Computed values

S substituting for Al at the Σ5 (310)[001] symmetric tilt grain boundary in θ-CuAl2, 1.1 solute atoms per nm² by DFT-r2SCAN (remark: not checked against measurements; may include another fault beside the boundary) -> segregation energy relative to the equivalent site in bulk CuAl$_{2}$ (negative if bound), most stable site -1.02 eV